DFT results

Compound; Case; Method; Remark; C_Q(⁷⁵As) [MHz]; ∫(ρ↑ − ρ↓) dV over the atom's Voronoi cell [electrons]
gallium arsenide; vacancy–arsenic defect pair (V(Ga)–As(Ga)), charge 0, spin 1/2, about C1 symmetry, nucleus: As with 4 Ga at 2.45 to 2.48 Å, 4.05 Å from the atom with the most spin; r²SCAN on HSE06 geometries; probably depends on the cell's size; 12.4; 0.048